DFT results

crystal  system  theory  remark  result
short-circuited Pt(001)/PbTiO3(001)/Pt(001) capacitor with a tetragonal P4mm film  25 cation planes thick, ending in TiO2, fcc Pt strained to fit the film, abrupt single-domain model, planes counted from the interface that the polarization points away from  r2SCAN+rVV10  not checked against measurements  mean cation Bader charge in cation plane 13 2.29 e; mean cation Bader charge in cation plane 14 1.43 e; mean cation Bader charge in cation plane 15 2.29 e; mean cation Bader charge in cation plane 16 1.43 e; mean cation Bader charge in cation plane 17 2.29 e; mean cation Bader charge in cation plane 18 1.43 e
(001)-oriented SrRuO3/P4mm-PbTiO3/SrRuO3 heterostructure with RuO2-terminated electrodes under short-circuit boundary conditions  21 cation planes thick, ending in PbO, cubic perovskite SrRuO3 strained to fit the film, abrupt single-domain model, planes counted from the interface that the polarization points away from  r2SCAN+rVV10  not checked against measurements  mean cation Bader charge in cation plane 13 1.43 e; mean cation Bader charge in cation plane 14 2.30 e; mean cation Bader charge in cation plane 15 1.43 e; mean cation Bader charge in cation plane 16 2.30 e; mean cation Bader charge in cation plane 17 1.43 e; mean cation Bader charge in cation plane 18 2.30 e
(001)-oriented SrRuO3/P4mm-BaTiO3/SrRuO3 heterostructure with SrO-terminated electrodes under short-circuit boundary conditions  17 cation planes thick, ending in TiO2, cubic perovskite SrRuO3 strained to fit the film, abrupt single-domain model, with Zr in place of all the outermost cations at its top interface, polarized away from the top interface, planes counted from the interface that the polarization points away from  r2SCAN+rVV10  not checked against measurements  mean cation Bader charge in cation plane 13 2.30 e; mean cation Bader charge in cation plane 14 1.56 e; mean cation Bader charge in cation plane 15 2.30 e; mean cation Bader charge in cation plane 16 1.56 e; mean cation Bader charge in cation plane 17 2.29 e
KNbO3(001) thin-film capacitor (polar tetragonal P4mm phase) with Co-terminated CoAl(001) electrodes at zero bias (short circuit)  17 cation layers, NbO2-terminated, CsCl-type CoAl strained to match the film, abrupt interfaces, single domain, layers numbered from the interface the polarization points away from  r2SCAN+rVV10  not checked against measurements  mean cation Bader charge in cation plane 13 2.86 e; mean cation Bader charge in cation plane 14 0.83 e; mean cation Bader charge in cation plane 15 2.85 e; mean cation Bader charge in cation plane 16 0.83 e; mean cation Bader charge in cation plane 17 2.38 e
short-circuited Pt(001)/PbZr0.5Ti0.5O3(001)/Pt(001) capacitor with a tetragonal P4mm film  17 cation planes thick, ending in PbO, ordered alloy, fcc Pt strained to fit the film, abrupt single-domain model, planes counted from the interface that the polarization points away from  r2SCAN+rVV10  not checked against measurements  mean cation Bader charge in cation plane 13 1.40 e; mean cation Bader charge in cation plane 14 2.46 e; mean cation Bader charge in cation plane 15 1.40 e; mean cation Bader charge in cation plane 16 2.45 e; mean cation Bader charge in cation plane 17 1.12 e